DFT (PBEsol) run on orthorhombic GeSi₅ (space group Imm2, no. 44), (010)-oriented surface, H-passivated thin film, t = 17.4 Å finished: E_vac − E_VBM = 4.51 eV
r²SCAN+D3(BJ) run on Bi2Te3 (space group R-3m), sheet, 3 layers finished: E_vac − E_VBM = 5.04 eV [experiment: Bi2Te3 (R-3m): ionisation energy = 5.3 eV (photoemission threshold)]
HSE06@PBE run on wurtzite ZnS (space group P63mc), (10-10) surface, 9.8 Å film finished: E_vac − E_VBM = 6.78 eV [experiment: ZnS (phase not stated): ionisation energy = 7.6 eV]
WC run on tetragonal ZrSiO₄ (space group I4₁/amd, no. 141), (110)-oriented surface, 9.4 Å thick film finished: E_vac − E_VBM = 7.79 eV